First-principles data

Task: estimate the optB88-vdW//r2SCAN+rVV10 result for the reaction 2 PC4H10O3* → PC4H10O2* + PC4H9O3* + HO* at a full inhibitor layer of butylphosphonic acid (bound by BuPO3H2 → PC4H10O3* + ½ H2; 5.6 per nm²) on clean TiN(100) (1.78 nm² cell) (remark: r2SCAN+rVV10 missed its lab check on layers' densities and losses; other bonds change too; the products may lie far above their lowest places).
Answer: reaction energy (to the adsorbed products) 2.51 eV